| Compound | Symmetry | System | Functional | Result |
|---|---|---|---|---|
| Ti4GaC3 | P63/mmc | spin-orbit: if heavy | phonons alone in r2SCAN, at 300 K | electron-phonon resistivity ρe-ph at T = 300 K 19.20 μΩ-cm; r2SCAN electron mean free path at 300 K, including any spin-orbit correction 13.4 nm |
| cubic GaIrFe₂ | F4̄3m | - | phonons alone in PBEsol, with the spins held in order, at 300 K | electron-phonon resistivity ρe-ph at T = 300 K 9.16 μΩ-cm; mean free path of conduction electrons at 300 K limited by lattice vibrations alone 22.1 nm |
| tetragonal Zn₂Pd₂Ba | I4/mmm | spin-orbit: if heavy | phonons alone in r2SCAN, at 300 K | electron-phonon resistivity ρe-ph at T = 300 K 13.44 μΩ-cm; r2SCAN electron mean free path at 300 K, including any spin-orbit correction 13.8 nm |
| tetragonal TcNbZr | P4/nmm | spin-orbit: if heavy | phonons alone in r2SCAN, at 300 K | electron-phonon resistivity ρe-ph at T = 300 K 24.06 μΩ-cm; r2SCAN electron mean free path at 300 K, including any spin-orbit correction 5.5 nm |
| orthorhombic Y₂Ge | Cmcm | spin-orbit: if heavy | phonons alone in r2SCAN, at 300 K | electron-phonon resistivity ρe-ph at T = 300 K 62.38 μΩ-cm; r2SCAN electron mean free path at 300 K, including any spin-orbit correction 10.7 nm |
| monoclinic Zr₄MgN₅ | C2/m | spin-orbit: if heavy | phonons alone in r2SCAN, at 300 K | electron-phonon resistivity ρe-ph at T = 300 K 26.79 μΩ-cm; r2SCAN electron mean free path at 300 K, including any spin-orbit correction 4.8 nm |
| ScHfTi6N8 | Fm-3m | spin-orbit: if heavy | the Boltzmann equation for a metal (on r2SCAN's electron-phonon coupling, with PBEsol's spin-orbit correction) | electron-phonon resistivity ρe-ph at T = 300 K 22.81 μΩ-cm; r2SCAN electron-phonon resistivity at 300 K in the lowest-resistivity direction, including any SOC correction 22.81 μΩ-cm; resistivity along the most resistive direction divided by that along the least resistive (r²SCAN, any spin-orbit correction included) 1.00; r2SCAN electron mean free path at 300 K, including any spin-orbit correction 3.3 nm; electron Drude lifetime τD at T = 300 K from r2SCAN, with spin–orbit correction if any 4.7 fs; electrical resistivity of a square nanowire 8 nm wide at 300 K (r2SCAN, with any SOC correction) 28.3 μΩ-cm |
| hexagonal Pb₂Pd₃Sb | P6₃/mmc | spin-orbit: if heavy | the Boltzmann equation for a metal (on r2SCAN's electron-phonon coupling, with PBEsol's spin-orbit correction) | electron-phonon resistivity ρe-ph at T = 300 K 28.09 μΩ-cm; r2SCAN electron-phonon resistivity at 300 K in the lowest-resistivity direction, including any SOC correction 22.88 μΩ-cm; resistivity along the most resistive direction divided by that along the least resistive (r²SCAN, any spin-orbit correction included) 2.25; r2SCAN electron mean free path at 300 K, including any spin-orbit correction 5.6 nm; electron Drude lifetime τD at T = 300 K from r2SCAN, with spin–orbit correction if any 6.1 fs; electrical resistivity of a square nanowire 8 nm wide at 300 K (r2SCAN, with any SOC correction) 36.3 μΩ-cm |
| tetragonal ZrHf₂Sb | P4₂/mmc | spin-orbit: if heavy | the Boltzmann equation for a metal (on r2SCAN's electron-phonon coupling, with PBEsol's spin-orbit correction) | electron-phonon resistivity ρe-ph at T = 300 K 91.26 μΩ-cm; r2SCAN electron-phonon resistivity at 300 K in the lowest-resistivity direction, including any SOC correction 82.26 μΩ-cm; resistivity along the most resistive direction divided by that along the least resistive (r²SCAN, any spin-orbit correction included) 1.17; r2SCAN electron mean free path at 300 K, including any spin-orbit correction 1.2 nm; electron Drude lifetime τD at T = 300 K from r2SCAN, with spin–orbit correction if any 3.1 fs; electrical resistivity of a square nanowire 8 nm wide at 300 K (r2SCAN, with any SOC correction) 89.8 μΩ-cm |
| trigonal TcMg₂Sc₃ | P3̄m1 | spin-orbit: if heavy | phonons alone in r2SCAN, at 300 K | electron-phonon resistivity ρe-ph at T = 300 K 44.52 μΩ-cm; r2SCAN electron mean free path at 300 K, including any spin-orbit correction 4.8 nm |
| Y2PPo | I41/amd | spin-orbit: if heavy | the Boltzmann equation for a metal (on r2SCAN's electron-phonon coupling, with PBEsol's spin-orbit correction) | electron-phonon resistivity ρe-ph at T = 300 K 47.03 μΩ-cm; r2SCAN electron-phonon resistivity at 300 K in the lowest-resistivity direction, including any SOC correction 41.65 μΩ-cm; resistivity along the most resistive direction divided by that along the least resistive (r²SCAN, any spin-orbit correction included) 1.52; r2SCAN electron mean free path at 300 K, including any spin-orbit correction 5.0 nm; electron Drude lifetime τD at T = 300 K from r2SCAN, with spin–orbit correction if any 7.3 fs; electrical resistivity of a square nanowire 8 nm wide at 300 K (r2SCAN, with any SOC correction) 56.3 μΩ-cm |
| tetragonal Sc₄GeS₂ | I4/mmm | spin-orbit: if heavy | phonons alone in r2SCAN, at 300 K | electron-phonon resistivity ρe-ph at T = 300 K 40.40 μΩ-cm; r2SCAN electron mean free path at 300 K, including any spin-orbit correction 5.6 nm |
| Mn3Pt12Ga | Im-3m | - | phonons alone in PBEsol, with the spins held in order, at 300 K | electron-phonon resistivity ρe-ph at T = 300 K 12.42 μΩ-cm; mean free path of conduction electrons at 300 K limited by lattice vibrations alone 8.8 nm |
| rhombohedral Al₃Fe₈ | R3̄m | - | phonons alone in PBEsol, with the spins held in order, at 300 K | electron-phonon resistivity ρe-ph at T = 300 K 31.31 μΩ-cm; mean free path of conduction electrons at 300 K limited by lattice vibrations alone 7.6 nm |
| trigonal Sn₂Pd₂Mg | P3̄m1 | spin-orbit: if heavy | the Boltzmann equation for a metal (on r2SCAN's electron-phonon coupling, with PBEsol's spin-orbit correction) | electron-phonon resistivity ρe-ph at T = 300 K 10.64 μΩ-cm; r2SCAN electron-phonon resistivity at 300 K in the lowest-resistivity direction, including any SOC correction 7.40 μΩ-cm; resistivity along the most resistive direction divided by that along the least resistive (r²SCAN, any spin-orbit correction included) 1.84; r2SCAN electron mean free path at 300 K, including any spin-orbit correction 20.9 nm; electron Drude lifetime τD at T = 300 K from r2SCAN, with spin–orbit correction if any 20.3 fs; electrical resistivity of a square nanowire 8 nm wide at 300 K (r2SCAN, with any SOC correction) 20.1 μΩ-cm |
| β1-NiZn | P4/mmm | spin-orbit: if heavy | phonons alone in r2SCAN, at 300 K | electron-phonon resistivity ρe-ph at T = 300 K 3.73 μΩ-cm; r2SCAN electron mean free path at 300 K, including any spin-orbit correction 28.6 nm |
| monoclinic CuNb₂Si₂ | C2/m | spin-orbit: if heavy | phonons alone in r2SCAN, at 300 K | electron-phonon resistivity ρe-ph at T = 300 K 40.61 μΩ-cm; r2SCAN electron mean free path at 300 K, including any spin-orbit correction 4.7 nm |
| orthorhombic Sn₃GaSc₂ | Amm2 | spin-orbit: if heavy | the Boltzmann equation for a metal (on r2SCAN's electron-phonon coupling, with PBEsol's spin-orbit correction) | electron-phonon resistivity ρe-ph at T = 300 K 25.82 μΩ-cm; r2SCAN electron-phonon resistivity at 300 K in the lowest-resistivity direction, including any SOC correction 18.50 μΩ-cm; resistivity along the most resistive direction divided by that along the least resistive (r²SCAN, any spin-orbit correction included) 1.95; r2SCAN electron mean free path at 300 K, including any spin-orbit correction 5.9 nm; electron Drude lifetime τD at T = 300 K from r2SCAN, with spin–orbit correction if any 7.5 fs; electrical resistivity of a square nanowire 8 nm wide at 300 K (r2SCAN, with any SOC correction) 30.7 μΩ-cm |
| hexagonal Al₂Zn₃Ba | P6/mmm | spin-orbit: if heavy | phonons alone in r2SCAN, at 300 K | electron-phonon resistivity ρe-ph at T = 300 K 22.15 μΩ-cm; r2SCAN electron mean free path at 300 K, including any spin-orbit correction 9.2 nm |
| monoclinic ThY₄N₅ | C2/m | spin-orbit: if heavy | the Boltzmann equation for a metal (on r2SCAN's electron-phonon coupling, with PBEsol's spin-orbit correction) | electron-phonon resistivity ρe-ph at T = 300 K 19.88 μΩ-cm; r2SCAN electron-phonon resistivity at 300 K in the lowest-resistivity direction, including any SOC correction 18.78 μΩ-cm; resistivity along the most resistive direction divided by that along the least resistive (r²SCAN, any spin-orbit correction included) 1.13; r2SCAN electron mean free path at 300 K, including any spin-orbit correction 12.6 nm; electron Drude lifetime τD at T = 300 K from r2SCAN, with spin–orbit correction if any 15.5 fs; electrical resistivity of a square nanowire 8 nm wide at 300 K (r2SCAN, with any SOC correction) 48.2 μΩ-cm |
| Y6Se2S3 | C2/m | spin-orbit: if heavy | phonons alone in r2SCAN, at 300 K | electron-phonon resistivity ρe-ph at T = 300 K 51.98 μΩ-cm; r2SCAN electron mean free path at 300 K, including any spin-orbit correction 5.6 nm |